With LAK on r²SCAN geometries, we obtain for an O atom (bonded to 2 In and 1 Ga at 1.93 to 2.21 Å) in a-InGaZnO4 obtained at a quenching rate of 3 K ps⁻¹ (defect-free, quenched sample 2) (remark: such values missed their lab check; a learned potential made the glass) a C_Q(¹⁷O) of 4.43 MHz.